Computed values

When a free-standing (001) film of 6 cation layers cut from monoclinic (P21/c) Hf0.5Zr0.5O2 (Hf and Zr in alternate planes, 2×1 cell, bare, doped with 1 Ce for Hf per 53 Å² cell, dopants in the middle layers) is calculated with LDA on r²SCAN+rVV10 geometries (remark: not checked against measurements; its sign can depend on which middle layer the dopants took), the change on doping in the vacuum-level step (face with the higher vacuum level before doping minus face with the lower vacuum level before doping) is 0.01 eV.